First-principles data

hexagonal 2H-WSe2 (P63/mmc) with W sites 2% occupied by Re (3.2×10²⁰ dopants/cm³), no SOC, bulk layered, periodic neutral dopants at the undoped r2SCAN+rVV10 lattice constants, mm2 site; LAK on r2SCAN+rVV10 geometries (remark: not checked against measurements; another form is close in energy, and other methods may prefer it); calculated majority-channel Re d gap-level centroid, E − E_VBM 0.73 eV; calculated minimum energy of the spin-majority Re d level in the band gap, measured from the valence band maximum 0.69 eV; calculated upper band edge of the in-gap Re d level (majority spin) above the VB edge 0.75 eV; occupancy of the majority-spin Re d-like gap state 100 %; Re character of the majority spin in-gap Re d level 30 %